- α-alumina, vacant Al site, charge -1, spin 1, about C1 symmetry, nucleus: Al with 6 O at 1.76 to 2.08 Å, 1.94 Å from the atom with the most spin, mean of 2 alike: PBEsol on HSE06 geometries (remark: the isotropic part lacks core polarization) isotropic ²⁷Al hyperfine coupling a -7.43 MHz, axial ²⁷Al hyperfine coupling b (A∥ = a + 2b) 0.44 MHz
- HfZrO4 in Cmmm, Zn on Zr's site: DFT-r2SCAN Bader charge of the Zn atom (defect charge +3) 1.35 e, Bader charge of the Zn atom (defect charge +2) 1.36 e, Bader charge of the Zn atom (defect charge -2) 1.41 e